Simulation summary

tetragonal Cs2CaSiTe4 [I-42m, tetragonal]; DD-r²SCANH with spin-orbit coupling; computed Eg 2.78 eV